{"formula": "intermetallic Pt8Cu3AgGa4", "sg": "Immm, orthorhombic", "xc": "SG4", "remark": "doubtful: it includes the strain energy of another functional's geometry", "formation energy referenced to the I4/mmm phases of Pt2CuGa and Pt2AgGa [meV atom⁻¹]": 0.029}